Computed values

Q: What does GGA-PBEsol give for ordered Sc0.25Al0.75N [P-43m] (using the GaAl3N4 cell parameters)?
A: The m_e* is 0.67 m₀.